AgAuRb2Te2 (C2/m), with the lattice vectors of Rb2AuAgSe2 by DFT (PBEsol) -> orientationally averaged electronic relative permittivity ε_r,∞ 6.074, static refractive index n(0) averaged over directions 2.465
Si5GeS12 (C2) by DFT (PBEsol) -> orientationally averaged electronic relative permittivity ε_r,∞ 4.523, static refractive index n(0) averaged over directions 2.127
ordered BiTa0.5Nb0.5O4 (P2) by AM05 -> orientationally averaged electronic relative permittivity ε_r,∞ 6.598, static refractive index n(0) averaged over directions 2.569
AlGa4YP6 (P3m1) by DFT (PBEsol) (remark: doubtful) -> orientationally averaged electronic relative permittivity ε_r,∞ 10.35, static refractive index n(0) averaged over directions 3.217
AlO (Immm) by r2SCAN+D3(BJ)-ATM -> orientationally averaged electronic relative permittivity ε_r,∞ 4.301, static refractive index n(0) averaged over directions 2.074
ZnCaBr2 (R-3m), with the lattice vectors of CaHgBr2 by r2SCAN meta-GGA -> orientationally averaged electronic relative permittivity ε_r,∞ 3.078, static refractive index n(0) averaged over directions 1.754, refractive index difference n_e − n_o -0.158
Al2MgS4 (P-42m) by r2SCAN+D3(BJ) -> orientationally averaged electronic relative permittivity ε_r,∞ 4.235, static refractive index n(0) averaged over directions 2.058, refractive index difference n_e − n_o -0.067
Ga2AuAgSe4 (P2/m) by r2SCAN meta-GGA -> orientationally averaged electronic relative permittivity ε_r,∞ 4.769, static refractive index n(0) averaged over directions 2.184
BaS2 (I4/mmm) by DFT (PBEsol) (remark: doubtful) -> orientationally averaged electronic relative permittivity ε_r,∞ 5.096, static refractive index n(0) averaged over directions 2.257
SnThLi2Se4 (P2/m), -3% (001) biaxial strain by r2SCAN meta-GGA (remark: doubtful) -> orientationally averaged electronic relative permittivity ε_r,∞ 8.240, static refractive index n(0) averaged over directions 2.871
Al3As2Sb (I-4m2) by DFT (PBEsol) (remark: doubtful) -> orientationally averaged electronic relative permittivity ε_r,∞ 10.64, isotropic average of the lattice thermal conductivity tensor at room temperature 32.62 W/(m K), phonon thermal conductivity κ_ph in the plane normal to c at room temperature 36.92 W/(m K), isotropic average of the lattice thermal conductivity tensor at room temperature in the absence of isotopic disorder 33.01 W/(m K), static refractive index n(0) averaged over directions 3.262
TiSiC2 (P3m1) by DFT (PBEsol) (remark: doubtful) -> orientationally averaged electronic relative permittivity ε_r,∞ 14.01, static refractive index n(0) averaged over directions 3.743
SnCd2SSe2 (P3m1) by DFT (PBEsol) (remark: doubtful) -> orientationally averaged electronic relative permittivity ε_r,∞ 8.355, static refractive index n(0) averaged over directions 2.891
MoYN3 (Ama2), +1.5% (010) biaxial strain, out-of-plane dimension fixed by DFT (PBEsol) (remark: doubtful) -> orientationally averaged electronic relative permittivity ε_r,∞ 8.484, static refractive index n(0) averaged over directions 2.913
BeCdSSe (Pmn2_1) by DFT (PBEsol) -> orientationally averaged electronic relative permittivity ε_r,∞ 6.326, static refractive index n(0) averaged over directions 2.515
Rb4HI3 (Cmmm) by r2SCAN meta-GGA -> orientationally averaged electronic relative permittivity ε_r,∞ 2.642, static refractive index n(0) averaged over directions 1.625
LiBC4As4 (P-43m) by r2SCAN meta-GGA -> orientationally averaged electronic relative permittivity ε_r,∞ 3.240, static refractive index n(0) averaged over directions 1.800, refractive index difference n_e − n_o 0.000
ordered In0.5Ga0.5YN2 (R3m), +3.6% uniaxial deformation along [11-20], cell otherwise fixed by r2SCAN+D3(BJ) (remark: doubtful) -> orientationally averaged electronic relative permittivity ε_r,∞ 7.054, static refractive index n(0) averaged over directions 2.656
Sr2Ba4Se3Te3 (P-1) by DFT (PBEsol) -> orientationally averaged electronic relative permittivity ε_r,∞ 5.946, static refractive index n(0) averaged over directions 2.438
Mg4SO3 (Amm2) by r2SCAN meta-GGA -> orientationally averaged electronic relative permittivity ε_r,∞ 3.180, static refractive index n(0) averaged over directions 1.783
BiAgSTe (R3m), with the lattice vectors of NaBiSTe by DFT (PBEsol) (remark: doubtful) -> orientationally averaged electronic relative permittivity ε_r,∞ 18.77, static refractive index n(0) averaged over directions 4.333
ordered Mg0.2Zn0.8O (R3m) by DFT (PBEsol) (remark: doubtful) -> orientationally averaged electronic relative permittivity ε_r,∞ 4.876, isotropic average of the lattice thermal conductivity tensor at room temperature 31.51 W/(m K), phonon thermal conductivity κ_ph in the plane normal to c at room temperature 35.88 W/(m K), c-axis phonon thermal conductivity κ_ph at room temperature 22.77 W/(m K), isotropic average of the lattice thermal conductivity tensor at room temperature in the absence of isotopic disorder 34.29 W/(m K), static refractive index n(0) averaged over directions 2.208
Zr2N2O (I4/mmm) by DFT (PBEsol) (remark: doubtful: it relaxed to a cell whose proportions differ from the given one's by over 8%) -> orientationally averaged electronic relative permittivity ε_r,∞ 5.899, static refractive index n(0) averaged over directions 2.429, refractive index difference n_e − n_o -0.450
ordered BeHg0.5Zn1.5Te3 (P3m1) by DFT (PBEsol) (remark: doubtful) -> orientationally averaged electronic relative permittivity ε_r,∞ 9.386, static refractive index n(0) averaged over directions 3.064
ordered Cd0.4Zn0.6Se (I-4m2) by DFT (PBEsol) (remark: doubtful) -> orientationally averaged electronic relative permittivity ε_r,∞ 7.751, static refractive index n(0) averaged over directions 2.784
cubic HfSrO3, at a pressure of 10 GPa by r2SCAN meta-GGA -> orientationally averaged electronic relative permittivity ε_r,∞ 4.079, static refractive index n(0) averaged over directions 2.020, refractive index difference n_e − n_o 0.000
BaCsSb (P4/nmm) by DFT (PBEsol) (remark: doubtful) -> orientationally averaged electronic relative permittivity ε_r,∞ 6.925, static refractive index n(0) averaged over directions 2.631
Li2ZnCl4 (P-42m) by r2SCAN+D3(BJ) -> orientationally averaged electronic relative permittivity ε_r,∞ 2.639, static refractive index n(0) averaged over directions 1.624, refractive index difference n_e − n_o 0.008
LiNbO2 (R3m) by DFT (PBEsol) -> orientationally averaged electronic relative permittivity ε_r,∞ 8.447, static refractive index n(0) averaged over directions 2.906
ordered Sn0.75Ge0.25O2 (P-4m2), +2% (110) biaxial strain, out-of-plane dimension fixed by DFT (PBEsol) (remark: doubtful) -> orientationally averaged electronic relative permittivity ε_r,∞ 4.512, static refractive index n(0) averaged over directions 2.124
K4Se3S (P3m1) by r2SCAN meta-GGA -> orientationally averaged electronic relative permittivity ε_r,∞ 3.528, static refractive index n(0) averaged over directions 1.878
Sn2ZrS3Se3 (P3m1) by r2SCAN+D3(BJ)-ATM (remark: doubtful) -> orientationally averaged electronic relative permittivity ε_r,∞ 8.024, static refractive index n(0) averaged over directions 2.833